Calculated properties

crystal; symmetry; case; method; remark; result
the gas-phase abstraction NbBr5 + H → NbBr4 + HBr; -; -; PW6B95-D3(BJ)//ωB97X-D3(BJ); the same calculation in ωB97M-V missed its lab check on transition metals' reaction enthalpies; ΔHr(T = 298 K) -151.2 kJ/mol
splitting of the silicon model compound Si(SiH3)2F-SiH3 at the Si-Si bond by HF in water; -; 3 added explicit waters, c(etchant) = 1 mol/L, along the associative path; r²SCAN-D4/SMD//B3LYP-D4; "this method missed its lab check; the vibrations don't confirm a saddle"; "maximum Gibbs energy rise from the reactants or any minimum to a later transition state at 25 °C 90.1 kJ/mol; log10(k_Eyring/s⁻¹) per bond at 25 °C with 1 mol/L etchant -3.0"
(Ca, Si)-codoped w-AlN with Ca on 8.33% and Si on 8.33% of cation sites; -; (0001)-oriented film at -2% biaxial strain, single Al40Ca4Si4N48 special quasirandom structure; DFT (LDA); the same calculation in r2SCAN+rVV10 missed its lab check; kt^2 4.6 %
free pair of neutral helium and bismuth atoms; -; lowest state found, E(AB) − E(A) − E(B); scalar-relativistic LDA; "not checked against measurements; lacks spin-orbit coupling, which matters here"; interaction energy at a separation of 3.25 Å 0.000 eV
amorphous multicomponent oxide with In, Ga and Zn cations in a mole ratio of 2:1:1; -; "O atom (bonded to 2 In, 1 Ga and 1 Zn; 3.19 Å from the defect) at an O vacancy holding one H (charge +1; as H on metal; the missing O was bonded to 1 In, 1 Ga and 2 Zn; nearest metals In at 1.9 Å, Zn at 2.0 Å, Zn at 2.1 Å, Ga at 2.2 Å and Ga at 3.6 Å)"; LAK on r²SCAN geometries; "such values missed their lab check; a learned potential made the glass; the sign means little, as η is near 1"; C_Q(¹⁷O) 0.98 MHz
polar o-HfO2 co-doped on the cation sublattice with Gd (12.5%) and Ta (12.5%); -; 0 GPa, Hf24Gd4Ta4O64 quasirandom supercell, single configuration, single domain, 1-axis on the long axis, 3-axis on the polarization vector as defined from cubic fluorite; DFT (r2SCAN); not checked against measurements; "stiffness tensor element c11 320 GPa; stiffness tensor element c22 386 GPa; stiffness tensor element c33 370 GPa; stiffness tensor element c23 125 GPa; stiffness tensor element c13 93 GPa; stiffness tensor element c12 126 GPa"
TiSi2(001) (Strukturbericht C54, clean surface); -; "surface Si atom (bonded to 2 Si and 3 Ti, and to O of the adsorbate; 0.1 Å above the adsorbate-free surface's top heavy atom) beside reacted N2O (split into N2 (on Ti) and O (on Si and Ti)), at a coverage of 0.64/nm²"; r²SCAN on r²SCAN+rVV10 geometries; "the thin slab distorts; the surface is metastable, as it has a lower form; other products may be lower"; "atoms-in-molecules (AIM) charge on Si in the ground state 0.45 e; QTAIM charge of Si in the presence of the core hole, including the hole's charge -0.02 e"
[1-10] symmetric tilt Σ51(117) GB in face-centred cubic Rh; -; -; RPBE; not checked against measurements; separation energy 3.12 J/m²
substitutional H on an O site (H_O) in low-density amorphous InGaZnO4 (5.53 g/cm³); -; over 24 sampled electron-trap-capable sites, EC − EF = 0 eV; DFT (r2SCAN); "a learned potential made the glass; not checked against measurements"; fraction of sites with thermodynamically stable charge state +1 100 %
Y on S's site in free-standing monolayer 2H-MoS2; -; -; hybrid DFT (HSE06); such values missed their lab check; "donor level (+/0) above Ev 0.65 eV; donor level (+/0) below Ec 1.57 eV; (+1/0) charge transition level relative to the vacuum level -5.72 eV; acceptor level (0/-) above Ev 1.71 eV; acceptor level (0/-) below Ec 0.51 eV; (0/-1) charge transition level relative to the vacuum level -4.66 eV"
Ni/Si-terminated NiSi(111) with adsorbed OH; -; -; rev-vdW-DF2; -; "Bader charge on the adsorbate (net) -0.81 e; work function change upon adsorption at one adsorbate per 1.16 nm² -0.10 eV; maximum harmonic vibrational wavenumber of the adsorbate 3694 cm-1"
W(110)-(2×1)-O (0.5 ML, threefold hollow sites); -; reaction aniline → NHPh* + H* (by N-H scission, with the H going to the surface's O), 1.13 nm² supercell; r²SCAN+rVV10; -; "dTS(H–O) of the bond formed in the reaction 1.08 angstrom; N–H separation at the saddle point for the bond that breaks 1.47 angstrom; lower bound on the saddle-point imaginary frequency 233 cm-1"
H-terminated Co(0001) with one H atom in every fcc hollow; -; H2 adsorbed, 0.84 nm² supercell; transition-state theory on r²SCAN+rVV10; not checked against measurements; "base-10 logarithm of the Arrhenius A factor for non-dissociative desorption in s⁻¹ at 250 °C 11.3; log10 of the molecular desorption rate constant in s⁻¹ at 150 °C 11.8; log10 of the molecular desorption rate constant in s⁻¹ at 250 °C 11.7; log10 of the molecular desorption rate constant in s⁻¹ at 350 °C 11.6; log10 of the molecular desorption rate constant in s⁻¹ at 450 °C 11.6"
AlMe2Cl adsorbed on Si(100)-(2×1), with one NH2 and one H on each dimer, and every NH2 on the same side of the row; -; 0.85 intact molecules per nm²; HSE06-D3//r²SCAN+rVV10; not checked against measurements; adsorption energy referenced to ½ [Me2AlCl]2 -1.01 eV
Re; P6_3/mmc; aluminum diffusing by the vacancy mechanism, substituting for Re, as a complex with a vacant Re site; DFT (r2SCAN); this method missed its lab check on differences between solutes; "Q with thermal equilibrium vacancies 4.79 eV; Q at fixed vacancy concentration 1.54 eV"
the gas-phase reaction TiF4 + SiH4 → TiHF3 + SiH3F; -; -; ωB97M-V//PBE0-D3(BJ); not checked against measurements; "298 K reaction enthalpy 71.0 kJ/mol; reaction Gibbs energy, ΔrG, at T = 298 K and p = 1 bar 63 kJ/mol; reaction Gibbs energy, ΔrG, at T = 500 K and p = 1 bar 58 kJ/mol; reaction Gibbs energy, ΔrG, at T = 700 K and p = 1 bar 53 kJ/mol"